DFT results

1. SnSi2 (space group Imm2), (010) surface, 18.4 Å film, hydrogen-capped: PBEsol electron affinity (EA) 4.0 eV
2. PbSnTe$_{2}$, slab cut parallel to the (110) plane, around 10 Å thick, {100} surface in the parent cubic setting, substitutional Ge on the outermost Sn sites: PBE0@PBE electron affinity (EA) 3.7 eV
3. GeCu$_{2}$O$_{4}$ (space group I$\bar{4}$2m), (101) facet, 4.1 Å thick film: PBE electron affinity (EA) 6.8 eV
4. GeS, 2D form: rSCAN (remark: doubtful: it relaxed to a cell whose proportions differ from the given one's by over 8%) electron affinity (EA) 3.4 eV
5. GaS (space group R3m), 2D form, 3-layer: r²SCAN+D3(BJ) electron affinity (EA) 3.9 eV
6. Sc$_{2}$O$_{3}$, slab cut parallel to the (0001) plane, thickness ≈ 7 Å: rSCAN (remark: doubtful) electron affinity (EA) 3.5 eV
7. galena (PbS), (110) facet, 10.6 Å thick film: LAK electron affinity (EA) 4.1 eV [expt.: PbS (Fm-3m): electron affinity 4.6 eV (300 K)]
8. rock-salt SnTe, (001) facet, 15.7 Å thick film: PBEsol electron affinity (EA) 3.9 eV [expt.: SnTe (cubic, Fm-3m): electron affinity 4.5 eV (298 K)]
9. hexagonal Gd$_{2}$O$_{3}$ (space group P$\bar{3}$m1), (0001) facet, 17.9 Å thick film: PBE electron affinity (EA) 2.9 eV [expt.: Gd2O3 (Ia-3): electron affinity 2.5 eV]
10. rutile SnO2 (space group P42/mnm), (001) surface, 6.4 Å film: PBEsol electron affinity (EA) 6.1 eV [expt.: SnO2 (rutile, P42/mnm): electron affinity 4.5 eV (approximate, from conduction band minimum versus vacuum)]
11. ordered AlTe$_{0.5}$Se$_{0.5}$, neutral missing Se atom in a sheet, 36-atom simulation cell: HSE06@PBE (remark: doubtful) electron affinity (EA) 4.0 eV
12. rock-salt LiCl (space group Fm$\bar{3}$m), (110) facet, 7.2 Å thick film: r2SCAN electron affinity (EA) 1.2 eV
13. open-framework Si (Si24) (space group Cmcm), (001) surface, 12.7 Å film, hydrogen-capped: r2SCAN electron affinity (EA) 3.8 eV
14. chalcopyrite AgGaS$_{2}$, (110) facet, 4.1 Å thick film: PBEsol electron affinity (EA) 3.9 eV
15. HfO2 (space group P42/nmc), (100) surface, 7.2 Å film: r2SCAN electron affinity (EA) 1.8 eV [expt.: HfO2 (phase not stated): electron affinity 2.5 eV]
16. cubic BAs, (110) facet, 16.9 Å thick film: HSE06@PBE electron affinity (EA) 4.4 eV